Computed values

Crystal & Symmetry & Functional & Formation energy [eV/atom] \\
\hline
Nb₄Ni₃Os₉ & P4/mmm & r2SCAN & -0.14 \\
SrAgP & P6̄2m & r2SCAN & -0.82 \\